Ba2MnTe2F2 in P-4m2, tetragonal was studied in r²SCAN+rVV10, where its bulk over shear modulus equals 2.01, its longitudinal sound speed equals 3.69 km/s, its transverse sound speed equals 2.02 km/s, its mean sound speed equals 2.25 km/s, its Debye temperature equals 223 K and its minimum lattice thermal conductivity equals 0.48 W/(m K).
LiSrTeI in R-3m, rhombohedral was studied in HSE06 hybrid DFT, where its computed least direct gap equals 4.10 eV, its computed band gap with spin-orbit coupling equals 3.26 eV and its computed least direct gap with spin-orbit coupling equals 3.93 eV.
intermetallic Ca2Rh5Ga4 in Fmmm, orthorhombic was studied in r2SCAN meta-GGA, where its elastic constant (C11) equals 193 GPa, its elastic constant (C12) equals 61.1 GPa, its elastic constant (C13) equals 99.5 GPa, its elastic constant (C22) equals 143 GPa, its elastic constant (C23) equals 96.0 GPa and its elastic constant (C33) equals 190 GPa.
Within r2SCAN meta-GGA, intermetallic PtCuAl in Fdd2, orthorhombic is found to have a computed band gap of 0.00 eV.